Calculated properties

r2SCAN on r2SCAN+rVV10 geometries gives an O atom (in CO2; bonded to C) of reacted CO2 (turned into C2H3O2 (with CH3 from the slab, on Si)) on Si(111), with one CH3 on each top Si atom (coverage 0.87 per nm²) (remark: other products may be lower) a Bader effective charge of oxygen in the ground state of -1.21 e.
r2SCAN on r2SCAN+rVV10 geometries predicts that an O atom (in BCl3HHfO2; bonded to H, B and Hf) of the adsorbed product of the step B-O-H* + HfCl4 → B-O-HfCl3* + HCl (earlier: BCl3 binds at O-H and loses Cl as HCl, then H2O replaces the grafted group's Cl with OH, releasing HCl (twice)) on OH-terminated α-cristobalite SiO2(101) bearing 4.9 single Si–OH groups per square nanometer (surface coverage 0.61 nm⁻²) (remark: the product may have lower forms) has a Bader effective charge of oxygen in the ground state of -1.44 e, a QTAIM charge of O in the presence of the core hole, including the hole's charge of -0.89 e and a number of electrons gained by the adsorbate on core-hole formation from Bader analysis, which overestimates the charge transfer of 0.12.
r2SCAN on r2SCAN+rVV10 geometries predicts that an O atom (in C9H9O3Ru; bonded to C; O-C 1.15 Å) of the adsorbed product of the step Ru(dmbd)(CO)3 → C9H9O3Ru* + H* (Ru(dmbd)(CO)3 dissociates at a C-H bond of one of the diene's methyls; dmbd = 2,3-dimethylbutadiene) on pristine Pt(111) (surface coverage 0.94 nm⁻²) (remark: the program warned about the relaxation's electronic state; the product may have lower forms) has a Bader effective charge of oxygen in the ground state of -1.14 e.
r2SCAN on r2SCAN+rVV10 geometries gives an O atom (in C5HF6O2; bonded to C, and to Hf of the surface) of reacted hexafluoroacetylacetone (enol) (split into C5HF6O2 (on Hf) and H (on O)) on amorphous HfO2 with 6.7 OH groups/nm² (surface coverage 0.84 nm⁻²) (remark: one small patch, and a learned potential made the glass; other products may be lower) a Bader effective charge of oxygen in the ground state of -1.23 e, a QTAIM charge of O in the presence of the core hole, including the hole's charge of -0.74 e and a number of electrons gained by the adsorbate on core-hole formation from Bader analysis, which overestimates the charge transfer of 0.14.
DFT (r2SCAN) gives one oxygen atom introduced into the amorphous TaC structure (single cell, lowest-energy site, Ta neighbors at 2.03, 2.12, 2.12 and 2.36 Å) (remark: a learned potential made the glass) a partial charge on oxygen from Bader analysis of -1.32 e, an estimated oxygen partial volume v_O of 5.8 Å3 and a max. displacement u_max of the host atoms (reached by Ta) of 0.16 angstrom.
DFT (r2SCAN) predicts that an added O atom (bonded to 1 Ti at 1.76 Å and 1 Zr at 2.00 Å with an angle of 135°; 1.8 Å into the monoclinic ZrO2(010) from the electrode's outer plane) at interstitial O (1.8 Å into the monoclinic ZrO2(010) from the electrode's outer plane) in a stack of monoclinic ZrO2(010) slab contacted on both sides by TiN(001), with a surplus of 5.5 O atoms nm⁻² (remark: one small model of the interface; includes a wider rearrangement of the stack) has a Bader atomic charge QB(O) in the electronic ground state of -1.11 e and an electron gain on the core-hole atom in bands within about 1 eV of the Fermi level of 0.00.
DFT (r2SCAN) gives Sb_Y in cubic O3Y2 (charge 0, on the Y site with 6 O at 2.28 Å, atom: O with 1 Sb at 2.14 Å and 3 Y at 2.32 to 2.42 Å, 2.1 Å from the defect) a ground-state partial charge on oxygen from Bader analysis of -1.42 e and a Δq_Bader(O) relative to the pristine bulk of 0.05 e.
r2SCAN on r2SCAN+rVV10 geometries predicts that a surface O atom (bonded to Ga, and to Ta of the adsorbate; 0.2 Å below the adsorbate-free surface's top heavy atom) beside intact adsorbed TaCl5 on clean a-InGaZnO4 slab (surface coverage 0.86 nm⁻²) (remark: one small patch, and a learned potential made the glass; partly dissociated, with a bond stretched by over 18%; a bond of the surface opens) has a Bader effective charge of oxygen in the ground state of -1.12 e and a QTAIM charge of O in the presence of the core hole, including the hole's charge of -0.70 e.
DFT (r2SCAN) predicts that O_N at the unstable stacking fault along the 1/2[1-10] slip path on (110) in titanium nitride TiN (Fm-3m, #225) has a Bader charge of O at the site nearest the fault plane of -1.43 e, a shortest interatomic distance from O at the site adjacent to the fault plane (closest site) of 2.047 angstrom, a Bader charge on O in the bulk-like region far from the fault of -1.45 e, a nearest-neighbor distance of O far from the fault of 2.202 angstrom and a relaxation volume far from the fault of 0.9 Å3.
r2SCAN on r2SCAN+rVV10 geometries gives a surface O atom (bonded to 3 Al, and to Mo of the adsorbate; level with the adsorbate-free surface's top heavy atom; one of 2 alike) beside reacted MoF6 (split into F4Mo (on Al and O) and 2 × F (on Al)) on clean α-Al2O3(0001) (surface coverage 0.73 nm⁻²) (remark: other products may be lower) a Bader effective charge of oxygen in the ground state of -1.46 e, a QTAIM charge of O in the presence of the core hole, including the hole's charge of -0.90 e and a difference between the highest and lowest initial-state O 1s shifts of like atoms of 0.15 eV.
r2SCAN on r2SCAN+rVV10 geometries gives an O atom (bonded to C and Si, and to Si of the surface) of intact adsorbed SiMe3(OMe) on bare CoSi2(111), ending in a Si-Co-Si trilayer (coverage 0.91 per nm²) a Bader effective charge of oxygen in the ground state of -1.44 e, a QTAIM charge of O in the presence of the core hole, including the hole's charge of -0.88 e and a number of electrons gained by the adsorbate on core-hole formation from Bader analysis, which overestimates the charge transfer of 0.33.
r2SCAN on r2SCAN+rVV10 geometries gives a surface O atom (bonded to 4 Mg, and to B of the adsorbate; 0.5 Å above the adsorbate-free surface's top heavy atom) beside intact adsorbed BCl3 on clean MgO(100) surface (surface coverage 0.71 nm⁻²) (remark: a bond of the surface opens) a Bader effective charge of oxygen in the ground state of -1.68 e and a QTAIM charge of O in the presence of the core hole, including the hole's charge of -0.97 e.